DFT results

| Formula | Space group | Method | Calculated VBM–CBM gap [eV] |
|---|---|---|---|
| orthorhombic NaInS | Cmcm | hybrid DFT (HSE06) | 0.00 |